{"formula": "amorphous InGaZnO₄ quenched at 3 K/ps", "case": "In atom (with a share of the trapped electrons; neighbours O at 2.18, 2.24, 2.40, 2.44 and 2.44 Å; nearest metal Ga at 2.64 Å; 4.46 Å from the defect) at interstitial H (charge -1; as a hydroxyl; nearest metals Ga at 2.4 Å, Zn at 2.6 Å, Ga at 2.6 Å, In at 2.7 Å and In at 2.9 Å)", "xc": "LAK on r2SCAN geometries", "remark": "such values missed their lab check, which had only other elements; a learned potential made the glass; metals trap two of the electrons, and in HSE06 such forms are almost never as stable as charge +1; includes a lasting rearrangement of the glass", "¹¹⁵In nuclear quadrupole coupling constant (C_Q) [MHz]": -399, "η (EFG)": 0.17}